DFT results

Calculations on γ-MnSe (300 K) with DFT (r2SCAN) yield a lattice thermal conductivity of 9.3 W/(m K), an isotopically pure lattice thermal conductivity of 9.5 W/(m K), a lattice thermal conductivity in 100 nm grains of 4.7 W/(m K), a lattice thermal diffusivity of 5.9 mm²/s, an isochoric heat capacity of 1.57 MJ/(m³ K) and a heat capacity weighted anharmonic linewidth percent of frequency of 1.6. Calculations on MgGe(PO₄)₂ (No. 12) (600 K) with DFT (r2SCAN) yield a lattice thermal conductivity (a) of 5.0 W/(m K), a lattice thermal conductivity (b) of 6.7 W/(m K) and a lattice thermal conductivity (c) of 3.1 W/(m K).